Simulation summary

Calculations on interstitial fluorine near the interface between amorphous Al2O3 and the underlying amorphous InGaZn4O7 (7.0 Å from interface 1 in the amorphous InGaZn4O7 layer, with 1 In and 1 Zn nearest neighbors at charge +1 versus 1 In and 1 Zn at charge -1) with HISS (remark: one site in one model; shallow levels aren't counted; a charge that is stable in HSE06 wasn't tried in r2SCAN) yield a stable charge with the Fermi level at the VBM of amorphous InGaZn4O7 of 1 e and a stable charge with the Fermi level at the CBM of amorphous InGaZn4O7 of -1 e.